DFT results

According to r2SCAN, a neutral Cd vacancy in chalcopyrite CdGeP2 (space group I-42d) (Cd-rich) has an unrelaxed defect formation energy of 3.33 eV.

At the r²SCAN+rVV10 level, a neutral In vacancy in CdInPS (space group R3m) (In-rich) shows an unrelaxed defect formation energy of 5.04 eV and a change in total magnetization of 1 Bohr magnetons.

According to r2SCAN, a neutral O vacancy in CaH2P2O7 (space group C2/c) (site 8f at 0.19 0.17 0.17, O-rich) has an unrelaxed defect formation energy of 6.30 eV and a change in total magnetization of 0.0 Bohr magnetons.

According to r²SCAN+rVV10, a neutral S vacancy in Bi2In4S9 (space group P21/m) (site 2e at 0.37 0.25 0.26, S-rich) has an unrelaxed defect formation energy of 3.02 eV and a change in total magnetization of 0.0 Bohr magnetons.

According to r2SCAN, a neutral vacant Nb site (VNb) in Nb₃Se₄ (niobium selenide) (space group P6₃/m) (at the Nb-rich extreme) has an unrelaxed defect formation energy of 2.26 eV and a change in total magnetization of 0.0 Bohr magnetons.

At the r2SCAN level, a neutral vacant Ti site (VTi) in TiCoP (titanium cobalt phosphide) (space group Pnma) (at the Ti-rich extreme) shows an unrelaxed defect formation energy of 3.65 eV.

According to r2SCAN, a neutral vacant O site (VO) in CuN₂O₆ (space group Pmn2₁) (2a site (0, 0.67, 0.6), O-rich conditions) has an unrelaxed defect formation energy of 1.02 eV and a change in total magnetization of 0.0 Bohr magnetons.

At the r2SCAN level, a neutral vacant Ir site (VIr) in Ba₂IrO₄ (barium iridium oxide) (space group I4/mmm) (at the Ir-rich extreme) shows an unrelaxed defect formation energy of 3.87 eV and a change in total magnetization of 5 Bohr magnetons.

At the r²SCAN+rVV10 level, a neutral vacant Te site (VTe) in 2H-MoTe₂ (space group P6₃/mmc) (at the Te-rich extreme) shows an unrelaxed defect formation energy of 3.13 eV and a change in total magnetization of 0.0 Bohr magnetons.

According to r2SCAN, a neutral vacant Ag site (VAg) in Ag₃AsS₄ (space group Pmn2₁) (Ag-rich growth, Wyckoff site 4b at x = 0.23, y = 0.31, z = 0.46) has an unrelaxed defect formation energy of 1.11 eV.

According to r2SCAN, a neutral vacant Si site (VSi) in Zr₂Cr₄Si₅ (zirconium chromium silicide) (space group Ibam) (8j site at (0.07, 0.56, 0), Si-rich conditions) has an unrelaxed defect formation energy of 2.20 eV and a change in total magnetization of 0.5 Bohr magnetons.

According to r²SCAN+rVV10, a neutral F vacancy in In(TeO3)F (space group P21/c) (F-rich) has an unrelaxed defect formation energy of 5.14 eV and a change in total magnetization of 1 Bohr magnetons.

At the r2SCAN level, a neutral vacant Mn site (VMn) in Mn₂Co₃Al intermetallic (space group Cmmm) (at the Mn-rich extreme) (remark: ends as Co on Mn's site beside a vacancy of Co) shows an unrelaxed defect formation energy of 3.98 eV and a change in total magnetization of 3.2 Bohr magnetons.

According to r2SCAN, a neutral S vacancy in CoS2 (space group Pa-3) (S-rich) has an unrelaxed defect formation energy of 1.82 eV and a change in total magnetization of 0.0 Bohr magnetons.

At the r2SCAN level, a neutral vacant Sn site (VSn) in half-Heusler SnAuHo (at the Sn-rich extreme) (remark: ends as Au on Sn's site beside a vacancy of Au) shows an unrelaxed defect formation energy of 3.84 eV and a net magnetic moment change without the 4f contribution of 0.0 Bohr magnetons.

At the r2SCAN level, a neutral Zn vacancy in Zn4SeS3 (space group P-43m) (Zn-rich) shows an unrelaxed defect formation energy of 4.48 eV.

According to r2SCAN, a neutral vacant Ge site (VGe) in YPdGe (yttrium palladium germanide) (space group Imm2) (Wyckoff position 4d at (0, 0.09, 0.7), in the Ge-rich limit) has an unrelaxed defect formation energy of 2.69 eV and a change in total magnetization of 0.0 Bohr magnetons.

According to r2SCAN, a neutral vacant P site (VP) in arsenopyrite-type RhP₂ (4e (0.34, 0.62, 0.13), P-rich environment) has an unrelaxed defect formation energy of 3.51 eV and a change in total magnetization of 0.8 Bohr magnetons.

According to r²SCAN+rVV10, a neutral vacant Te site (VTe) in Sc₂Te₃ (scandium telluride) (space group Fddd) (32h position, fractional coordinates 0.12, 0.37, 0.54, under tellurium-rich conditions) has an unrelaxed defect formation energy of 3.68 eV and a change in total magnetization of 0.0 Bohr magnetons.

According to r2SCAN, a neutral vacant S site (VS) in CdZnS₂ (cadmium zinc sulfide) (space group Pmc2₁) (S-rich growth, Wyckoff site 2b at x = 0.5, y = 0.35, z = 0.85) has an unrelaxed defect formation energy of 4.07 eV and a change in total magnetization of 0.0 Bohr magnetons.

According to r2SCAN, a neutral vacant N site (VN) in Ba₃Al₂N₄ (barium aluminum nitride) (space group Pnna) (8e (0.04, 0.1, 0.67), N-rich environment) has an unrelaxed defect formation energy of 3.83 eV and a change in total magnetization of 1 Bohr magnetons.

At the r2SCAN level, a neutral Ca vacancy in Ca6HfO8 (space group Fm-3m) (Ca-rich) shows an unrelaxed defect formation energy of 10.44 eV and a change in total magnetization of 2 Bohr magnetons.

At the r2SCAN level, a neutral vacant Sb site (VSb) in skutterudite Ru₄SrSb₁₂ (at the Sb-rich extreme) shows an unrelaxed defect formation energy of 2.90 eV and a change in total magnetization of 0.0 Bohr magnetons.

At the r2SCAN level, a neutral vacant Mg site (VMg) in La₆Mg₂₃Sb (lanthanum magnesium antimonide) (space group Fm3̄m) (32f position, fractional coordinates 0.12, 0.12, 0.12, magnesium-rich environment) shows an unrelaxed defect formation energy of 1.29 eV.